First-principles data

r²SCAN+rVV10 predicts that the band of the skeletal bend at C bonded to two C and Si (mixed with the C-C stretch of CH bonded to two C; Si-C stretch of C bonded to two C and Si; one mode per cell) at the reacting site after the step O-H* + SiPh(OMe)3 → O-SiPh(OMe)2* + MeOH on OH-terminated amorphous SiO2 (4.1 OH nm⁻²) (A_cell = 1.5 nm²) (remark: not checked against measurements; one small patch, and a learned potential made the glass; the product may have lower forms) has an IR intensity per cell with the field normal to the surface of 14 km/mol.